First-principles data

Within DD-RSH-CAM, S substituting for O in quartz (SiO$_2$) (space group #154) is found to have a nearest-neighbour S–Si distance, charge state -2 of 2.05 Å and an off-centre displacement of the S atom at charge -2 of 0.67 Å.